| formula | system | theory | remark | overall barrier height (greatest energy of any state above any preceding one, desorption steps included) [eV] |
|---|---|---|---|---|
| non-crystalline SiO2 carrying 4.1 Si-CH3 moieties per nm² | etch step (*O)3Si(CH3) + HF(g) + NH3(g) → (*O)2SiF(CH3) + *OH + NH3(g) (HF breaking the Si-O back bond, with NH3 as the proton's relay), surface Si with pre-reaction bonds to O of 1.61, 1.64 and 1.66 Å and to C of 1.84 Å, of which the 1.66 Å one breaks, lateral cell area 1.45 nm² | HSE06-D3(BJ)//r²SCAN+rVV10 | r2SCAN+rVV10 missed its lab check on barriers; a better way to the gas may need less; may include the release of crowding strain; one patch of a glass that a learned potential made; one site of one small amorphous model | 0.77 |